r2SCAN gives Ag5Sb (space group C2/m) an unscreened plasma frequency of 5.92 eV, a root-mean-square Fermi velocity of 9.07 ×10⁵ m/s, a figure of merit ρ_0λ of 13.7 ×10⁻¹⁶ Ω m², an ω_p,min of 5.08 eV, a highest plasma frequency ω_p in any direction of 6.80 eV and a product of resistivity and electron mean free path along the most favourable axis of 10.9 ×10⁻¹⁶ Ω m².

r²SCAN+rVV10 gives Ba2PaScAs4 (space group P2/m) an E(VB) − E(VB−1) of 0.33 eV.

HSE06 gives LiI·H2O (space group Pmma) a computed E_g (direct) of 5.00 eV, a computed electronic band gap E_g with SOC included of 4.66 eV and a computed smallest same-k valence-to-conduction gap with SOC of 4.74 eV.

r²SCAN+rVV10 predicts that Cs2PdRh2S4 (space group Fmmm) has a m*_h,a of 1.1 m0 and a b-axis hole effective mass of 2.0 m0.